Formula; Case; Method; Result
cubic double perovskite Sr2FeMoO6; -; r2SCAN; heat of formation -2.59 eV per atom
hexagonal CdTe; n-type conduction; PBEsol on HSE06 bands + spin-orbit coupling; "total density-of-states effective mass at 300 K 0.10 m₀; effective density of states (300 K) 0.081 ×10¹⁹ per cm³; S (model, 1e18 cm⁻³, 300 K) -200 μV K⁻¹; modeled maximum power factor at 300 K 11 μW/(cm K²); optical permittivity ε_opt 7.30; static dielectric constant 10.3"